Calculated properties

We ran DFT-PBEsol on a neutral Mo vacancy in a sheet of MoNbSe$_4$ (36-atom host supercell, chemical potentials taken from the elemental phases) and found that its formation enthalpy is 4.6 eV.

When a neutral Sc-on-Ir antisite defect in Co$_3$IrSc$_2$ (R-3m) (24-atom host supercell, chemical potentials taken from the elemental phases) is calculated with optB88-vdW (remark: doubtful: it includes the strain energy of another functional's geometry), the formation enthalpy is 2.4 eV.